Calculated properties

tetragonal CdPb$_{2}$SnTe$_{4}$ in I4/mmm
functional: DFT-PBEsol
volume: 31.3 Å³ per atom

tetragonal As$_{6}$GaSc$_{5}$ in P4/mmm
functional: DFT-PBEsol
volume: 19.9 Å³ per atom

orthorhombic Cu$_{2}$Ge$_{3}$SiSr$_{2}$ in Amm2
functional: DFT-PBEsol
volume: 19.8 Å³ per atom

tetragonal PtZn$_{8}$ in I4/mmm, (001) in-plane biaxial strain of +2%
functional: MACE-MPA-0 (machine-learned potential)
volume: 14.8 Å³ per atom